First-principles data

a-InGaZnO (In:Ga:Zn = 3:1:1), O atom (neighbours Ga at 1.99 Å (which has 5 O), In at 2.11 Å (6 O), In at 2.15 Å (6 O), In at 2.24 Å (6 O)), pristine, quenched model 4, 1 eV broadening, energies calibrated against the measured ZnO peak / LAK with a full core hole on r2SCAN geometries (remark: such values missed their lab check; a learned potential made the glass) / onset energy of the oxygen K-edge NEXAFS spectrum at the 0.25 Mb level 532.46 eV / O K-edge XAS intensity-weighted average energy (IWAE, 528–548 eV) 538.46 eV / X-ray absorption peak energy E_p (O K edge, 1st of 2 peaks) 534.5 eV / energy position of oxygen K-edge XANES peak 2 of 2 538.7 eV
a-InGaZnO (In:Ga:Zn = 1:1:2), O atom (neighbours Ga at 1.82 Å (which has 4 O), Zn at 1.92 Å (4 O), Zn at 1.95 Å (3 O); 3.47 Å from the defect) at an O vacancy (charge 0; the missing O was bonded to 2 In and 2 Zn; nearest metals Zn at 1.7 Å, In at 2.2 Å, In at 2.6 Å, Zn at 3.0 Å and Ga at 3.1 Å), 1 eV broadening applied, energy calibrant: measured ZnO peak / LAK with a full core hole on r2SCAN geometries (remark: such values missed their lab check; a learned potential made the glass) / onset energy of the oxygen K-edge NEXAFS spectrum at the 0.25 Mb level 531.99 eV / O K-edge XAS intensity-weighted average energy (IWAE, 528–548 eV) 538.80 eV / X-ray absorption peak energy E_p (O K edge, 1st of 2 peaks) 534.8 eV / energy position of oxygen K-edge XANES peak 2 of 2 537.5 eV
amorphous InGaO_x (In/Ga = 3/1), O atom (neighbours Ga at 2.01 Å (which has 5 O), In at 2.18 Å (6 O), In at 2.18 Å (5 O), In at 2.19 Å (6 O); 3.07 Å from the defect) at an O vacancy (charge +2; the missing O was bonded to 3 In and 1 Ga; nearest metals Ga at 1.9 Å, In at 2.3 Å, In at 2.5 Å, In at 2.5 Å and In at 3.4 Å), 1 eV broadening applied, energy calibrant: measured ZnO peak / r2SCAN with a full core hole (remark: such values missed their lab check; a learned potential made the glass; includes a lasting rearrangement of the glass) / onset energy of the oxygen K-edge NEXAFS spectrum at the 0.25 Mb level 531.95 eV / O K-edge XAS intensity-weighted average energy (IWAE, 528–548 eV) 538.48 eV / X-ray absorption peak energy E_p (O K edge, 1st of 3 peaks) 533.9 eV / energy position of oxygen K-edge XANES peak 2 of 3 536.1 eV / E_peak (O K-edge absorption, peak 3 of 3) 538.9 eV
InGaZnO4 quenched into the amorphous state at 3 K ps⁻¹, O atom (neighbours Ga at 1.85 Å (which has 4 O), In at 2.09 Å (6 O), In at 2.20 Å (6 O)), pristine, quenched model 4, 1 eV broadening, energies calibrated against the measured ZnO peak / r2SCAN with a full core hole (remark: such values missed their lab check; a learned potential made the glass) / onset energy of the oxygen K-edge NEXAFS spectrum at the 0.25 Mb level 531.55 eV / O K-edge XAS intensity-weighted average energy (IWAE, 528–548 eV) 538.65 eV / X-ray absorption peak energy E_p (O K edge, 1st of 4 peaks) 533.1 eV / energy position of oxygen K-edge XANES peak 2 of 4 536.6 eV / E_peak (O K-edge absorption, peak 3 of 4) 543.5 eV / oxygen K-edge absorption peak energy (4th of 4 peaks) 545.9 eV
amorphous In-Ga-Zn oxide (In:Ga:Zn = 5:1:6), O atom (neighbours Ga at 1.94 Å (which has 5 O), Zn at 1.99 Å (5 O), In at 2.07 Å (6 O), In at 2.20 Å (5 O)), defect-free, quenched sample 3, rearranged to a lower form, 1 eV broadening, energy scale calibrated to ZnO's measured peak / r2SCAN with a full core hole (remark: such values missed their lab check; a learned potential made the glass) / onset energy of the oxygen K-edge NEXAFS spectrum at the 0.25 Mb level 532.22 eV / O K-edge XAS intensity-weighted average energy (IWAE, 528–548 eV) 538.69 eV / X-ray absorption peak energy E_p (O K edge, 1st of 2 peaks) 534.2 eV / energy position of oxygen K-edge XANES peak 2 of 2 535.8 eV
amorphous In-Ga-Zn oxide (In:Ga:Zn = 1:3:6), O atom (neighbours Zn at 1.91 Å (which has 4 O), Zn at 1.96 Å (4 O), Zn at 1.97 Å (4 O), Zn at 2.09 Å (5 O)), defect-free, quenched sample 4, 1 eV broadening, energy scale calibrated to ZnO's measured peak / r2SCAN with half a core hole (remark: such values missed their lab check; a learned potential made the glass) / onset energy of the oxygen K-edge NEXAFS spectrum at the 0.25 Mb level 532.03 eV / O K-edge XAS intensity-weighted average energy (IWAE, 528–548 eV) 538.79 eV / X-ray absorption peak energy E_p (O K edge, 1st of 2 peaks) 536.3 eV / energy position of oxygen K-edge XANES peak 2 of 2 541.2 eV
amorphous In-Ga-Zn oxide (In:Ga:Zn = 3:1:2), O atom (neighbours Ga at 1.86 Å (which has 5 O), Zn at 1.94 Å (4 O), Ga at 2.00 Å (5 O), Zn at 2.08 Å (4 O)), defect-free, quenched sample 2, 1 eV broadening, energy scale calibrated to ZnO's measured peak / r2SCAN with half a core hole (remark: such values missed their lab check; a learned potential made the glass) / onset energy of the oxygen K-edge NEXAFS spectrum at the 0.25 Mb level 533.14 eV / O K-edge XAS intensity-weighted average energy (IWAE, 528–548 eV) 539.39 eV / X-ray absorption peak energy E_p (O K edge, 1st of 3 peaks) 535.0 eV / energy position of oxygen K-edge XANES peak 2 of 3 539.8 eV / E_peak (O K-edge absorption, peak 3 of 3) 545.8 eV
amorphous InZnO_x (In/Zn = 1/3), O atom (neighbours Zn at 1.95 Å (which has 4 O), Zn at 2.00 Å (4 O), Zn at 2.03 Å (4 O), Zn at 2.10 Å (4 O)), pristine, quenched model 4, 1 eV broadening, energies calibrated against the measured ZnO peak / LAK with a full core hole on r2SCAN geometries (remark: such values missed their lab check; a learned potential made the glass) / onset energy of the oxygen K-edge NEXAFS spectrum at the 0.25 Mb level 531.90 eV / O K-edge XAS intensity-weighted average energy (IWAE, 528–548 eV) 538.34 eV / X-ray absorption peak energy E_p (O K edge, 1st of 2 peaks) 534.1 eV / energy position of oxygen K-edge XANES peak 2 of 2 538.3 eV
amorphous In-Ga-Zn oxide (In:Ga:Zn = 2:1:1), O atom (neighbours Ga at 1.92 Å (which has 5 O), In at 2.08 Å (6 O), In at 2.11 Å (6 O)), defect-free, quenched sample 4, 1 eV broadening, energy scale calibrated to ZnO's measured peak / r2SCAN with a full core hole (remark: such values missed their lab check; a learned potential made the glass) / onset energy of the oxygen K-edge NEXAFS spectrum at the 0.25 Mb level 531.33 eV / O K-edge XAS intensity-weighted average energy (IWAE, 528–548 eV) 538.78 eV / X-ray absorption peak energy E_p (O K edge, 1st of 3 peaks) 533.4 eV / energy position of oxygen K-edge XANES peak 2 of 3 538.6 eV / E_peak (O K-edge absorption, peak 3 of 3) 544.8 eV
a-InGaZnO (In:Ga:Zn = 4:1:1), O atom (neighbours Ga at 1.94 Å (which has 4 O), Ga at 1.98 Å (3 O), In at 2.23 Å (6 O), In at 2.41 Å (5 O); 1.71 Å from the defect) at an O vacancy (charge 0; the missing O was bonded to 1 In and 2 Ga; nearest metals Ga at 1.4 Å, In at 1.9 Å, Ga at 2.0 Å, In at 3.5 Å and In at 3.6 Å), 1 eV broadening applied, energy calibrant: measured ZnO peak / r2SCAN with a full core hole (remark: such values missed their lab check; a learned potential made the glass) / onset energy of the oxygen K-edge NEXAFS spectrum at the 0.25 Mb level 531.98 eV / O K-edge XAS intensity-weighted average energy (IWAE, 528–548 eV) 538.10 eV / X-ray absorption peak energy E_p (O K edge, 1st of 2 peaks) 533.6 eV / energy position of oxygen K-edge XANES peak 2 of 2 536.9 eV
amorphous In-Ga-Zn oxide (In:Ga:Zn = 1:2:1), O atom (neighbours Ga at 1.84 Å (which has 4 O), Ga at 1.93 Å (5 O), In at 2.10 Å (5 O), Zn at 2.30 Å (5 O)), defect-free, quenched sample 1, 1 eV broadening, energy scale calibrated to ZnO's measured peak / r2SCAN with half a core hole (remark: such values missed their lab check; a learned potential made the glass) / onset energy of the oxygen K-edge NEXAFS spectrum at the 0.25 Mb level 532.81 eV / O K-edge XAS intensity-weighted average energy (IWAE, 528–548 eV) 539.13 eV / X-ray absorption peak energy E_p (O K edge, 1st of 2 peaks) 535.1 eV / energy position of oxygen K-edge XANES peak 2 of 2 537.7 eV
amorphous In-Ga-Zn oxide (In:Ga:Zn = 1:3:2), O atom (of a hydroxyl; neighbours Zn at 1.94 Å (which has 4 O), Zn at 1.98 Å (4 O), Zn at 2.16 Å (4 O); H at 0.998 Å; 1.0 Å from the defect) at interstitial H (charge +1; as a hydroxyl; nearest metals Zn at 2.2 Å, Zn at 2.4 Å, Ga at 2.4 Å, Zn at 2.5 Å and Zn at 2.5 Å), 1 eV broadening, energy scale calibrated to ZnO's measured peak / r2SCAN with a full core hole (remark: such values missed their lab check; a learned potential made the glass) / onset energy of the oxygen K-edge NEXAFS spectrum at the 0.25 Mb level 533.88 eV / O K-edge XAS intensity-weighted average energy (IWAE, 528–548 eV) 539.90 eV / X-ray absorption peak energy E_p (O K edge, 1st of 3 peaks) 535.6 eV / energy position of oxygen K-edge XANES peak 2 of 3 538.5 eV / E_peak (O K-edge absorption, peak 3 of 3) 540.7 eV
a-InGaZnO (In:Ga:Zn = 10:1:1), hydroxyl's O at interstitial H (charge +1) / r2SCAN with half a core hole (remark: such values missed their lab check; a learned potential made the glass; some sites aren't minima in HSE06; some sites include a lasting rearrangement of the glass) / average oxygen K-edge X-ray absorption threshold of 15 sites, taken where the cross section reaches 0.25 Mb with 1 eV broadening and calibration against the measured peak of ZnO 533.32 eV / lowest O K-edge XAS onset energy among 15 sites (at a cross section of 0.25 Mb, broadened by 1 eV, aligned to the experimental ZnO peak) 532.76 eV / highest O K-edge XAS onset energy among 15 sites (at a cross section of 0.25 Mb, broadened by 1 eV, aligned to the experimental ZnO peak) 533.75 eV / site-to-site variation in the oxygen K-edge onset (1σ, 15 sites) 0.35 eV / O K-edge XAS onset energy averaged over the 4 sites coordinated by 2 In (at a cross section of 0.25 Mb, broadened by 1 eV, aligned to the experimental ZnO peak) 533.22 eV / photon energy at which the O K-edge cross-section first reaches 0.25 Mb, averaged over the 4 sites bonded to 2 In and 1 Zn (1 eV broadening, calibrated to the measured ZnO peak) 533.50 eV
amorphous InGaO_x (In/Ga = 1/1), O atom (neighbours Ga at 1.80 Å (which has 4 O), Ga at 1.96 Å (5 O), In at 2.05 Å (7 O)), pristine, quenched model 1, 1 eV broadening, energies calibrated against the measured ZnO peak / LAK with a full core hole on r2SCAN geometries (remark: such values missed their lab check; a learned potential made the glass) / onset energy of the oxygen K-edge NEXAFS spectrum at the 0.25 Mb level 532.36 eV / O K-edge XAS intensity-weighted average energy (IWAE, 528–548 eV) 539.09 eV / X-ray absorption peak energy E_p (O K edge, 1st of 3 peaks) 533.8 eV / energy position of oxygen K-edge XANES peak 2 of 3 536.8 eV / E_peak (O K-edge absorption, peak 3 of 3) 540.7 eV
amorphous In-Zn oxide (In:Zn = 1:1), O atom (neighbours Zn at 2.03 Å (which has 4 O), In at 2.09 Å (5 O), In at 2.19 Å (6 O), In at 2.27 Å (6 O)), defect-free, quenched sample 1, 1 eV broadening, energy scale calibrated to ZnO's measured peak / r2SCAN with half a core hole (remark: such values missed their lab check; a learned potential made the glass) / onset energy of the oxygen K-edge NEXAFS spectrum at the 0.25 Mb level 531.53 eV / O K-edge XAS intensity-weighted average energy (IWAE, 528–548 eV) 538.39 eV / X-ray absorption peak energy E_p (O K edge, 1st of 3 peaks) 533.8 eV / energy position of oxygen K-edge XANES peak 2 of 3 535.8 eV / E_peak (O K-edge absorption, peak 3 of 3) 538.7 eV